When the transition state of the gas-phase silylation Ti(CH3)Cl3 + Si2H6 → Ti(SiH3)(CH3)Cl2 + SiH3Cl (singlet path) is calculated with ωB97X-D3(BJ), the absolute frequency of the imaginary mode is 308 cm^-1, the titanium–silicon interatomic distance for the additional bond joining the reactants is 3.07 Å, the order of the additional titanium-silicon bond between the two reacting species from Mayer analysis is 0.20 and the sum of Hirshfeld atomic charges Σq over the fragment from reactant 1 is -0.09 e.

We ran PBEsol on r2SCAN+rVV10 geometries on Gd_Hf at the 180° domain wall on (010) in polar orthorhombic Hf0.5Zr0.5O2 (space group Pca2_1) (wall propagation by O passage through the cation plane, tetragonal mode flipped with zero polar-layer shift (local Pbca stacking), (001)-layered cations, defect charge -1, located at (0, 0, 0) of the nonpolar prototype cell, areal defect density 1/(53 Å²)) (remark: not checked against measurements) and found that its pristine-wall migration barrier for the same area of wall is 0.729 eV.

When Al/Sc-terminated Al3Sc(111) with one Sc atom 2.6 Å below the surface replaced by Pd is calculated with RPBE on rescaled rev-vdW-DF2 geometries (remark: the same calculation in rev-vdW-DF2 missed its lab check on pure metals), the formation energy of substitutional Pd on the Sc site (referenced to the elemental solids) is 0.55 eV and the segregation energy E_seg with respect to the same type of site at a depth of 4.9 Å (negative if this site is favoured) is -0.51 eV.

When vacancy-compensated Al-doped Pca2₁ HfO2, Al on 6.25% of cation sites and vacancies on 1.56% of O sites ((111) epitaxial film, biaxial strain of +2%, alloy modelled by one Hf30Al2O63 SQS, spatially uniform switching by oxygen transit through the metal planes, via Pbcm) is calculated with HSE06 on r2SCAN+rVV10 geometries, the calculated band gap (at the transition state) is 5.15 eV.

When one Bi atom on suspended graphene with a tetravacancy of one C and its three nearest neighbours, mono-H-terminated at all 6 rim atoms (adatom at its binding site) is calculated with r2SCAN+rVV10 (remark: this method missed its lab check), the out-of-plane distance from the center plane of the sheet is 1.82 Å.

We ran RPBE//rev-vdW-DF2 on (CH3)3CNH2 adsorbed on Si-terminated tetragonal WSi2(112) (remark: the same calculation in rev-vdW-DF2 missed its lab check) and found that its binding energy to the surface (negative if bound) is -0.57 eV and its formation energy w.r.t. CH4(g) + NH3(g) + H2(g) is 2.76 eV.

When the pre-reactive complex for gas-phase ligand exchange between YCl3 and Al(CH3)3 to form Y(CH3)Cl2 and Al(CH3)2Cl (S = 0) is calculated with r2SCAN-D4//ωB97X-D3(BJ) (remark: not checked against measurements), the H(298 K) − ΣH(free reactants, 298 K) is -78.9 kJ mol⁻¹.

We ran HISS on a Te-for-O substitution (Te_O) in monoclinic gallia (O site type: 3 × Ga at mean 1.91 Å, spin polarization 1 μB at q = +3 and 0 μB at q = +2) (remark: one charge is never the lowest (negative U); this method missed its lab check) and found that its charge-state transition level (3+/2+) referenced to the VBM is 1.95 eV and its charge-state transition level (3+/2+) under the CBM is 3.44 eV.

We ran rev-vdW-DF2 on CH2C(C)CH2O* + O* -> CH2C(C)CHO* + OH* on Ru (10-15) and found that its C-H separation at the saddle point for the dissociating bond is 1.35 Å, its r(H···O) of the newly forming bond in the transition structure is 1.28 Å, its magnitude of the TS imaginary frequency with the slab atoms held fixed is 1432 cm^-1, its Bader charge on the adsorbate in the transition state (net) is -1.73 e and its zero-point energy correction to the forward activation energy is -0.17 eV.

We ran PBE0-D3(BJ)//ωB97X-D3(BJ) on the gas-phase EI fragmentation CaH2 + e⁻ → [CaH]⁺ + H + 2e⁻ (remark: not checked against measurements) and found that its thermodynamic threshold energy at 0 K is 8.04 eV.

We ran B2GP-PLYP-D3(BJ)//ωB97X-D3(BJ) on the gas-phase dissociation AlPhCl2 → AlCl2 + Ph (remark: not checked against measurements) and found that its 0 K bond dissociation energy is 4.08 eV.

We ran ωB97M-V//r2SCAN+rVV10 on the reaction SiH2Cl* → SiH* + HCl(g) (elimination from an adsorbed fragment; the group's Cl leaves with one of its own H atoms) at the two atoms of one dimer (Ge-SiH2Cl and Ge-H) on 2×1-reconstructed Ge(001), otherwise H-terminated (surface supercell of 2.56 nm²) (remark: not checked against measurements) and found that its E_rxn to fully separated products is 2.79 eV, its pre-desorption reaction energy (to adsorbed products) is 2.55 eV and its E_des of the gaseous product is 0.23 eV.